r2SCAN on HSE06 geometries gives Zn_In in monoclinic InGaZnO4 (indium gallium zinc oxide) (space group P2/m, No. 10) (Ga and Zn ordered in rows, charge 0, spin 1/2, on the In site with 6 O at a mean 2.19 Å, about C2h symmetry, nucleus: O with 2 Zn at 2.00 to 2.04 Å and 2 In at 2.18 Å, with the most spin, mean of 4 alike) a ¹⁷O NQCC of -2.66 MHz and a net unpaired spin inside the atomic Voronoi polyhedron of 0.152 electrons.